An iron dopant on a chromium site in NbWCrN3 (#8) (1 in 4) was studied in DFT-PBEsol, where its lattice constant a equals 5.017 Å, its lattice constant b equals 2.870 Å, its lattice constant c equals 8.348 Å, its average distance from the dopant site to its 5 nearest neighbors equals 2.112 Å and its per-atom volume change ΔV/V0 equals 0.128 %.